formula & symmetry & theory & remark & mixing enthalpy (reference states: Pd and Cu, both in space group Fm-3m) [meV/atom] \\
\hline
B2 CuPd & Pm-3m, cubic & PET-OMat-S (machine-learned potential) & doubtful: the cell and its end members may not have kept one structure & -129.3 \\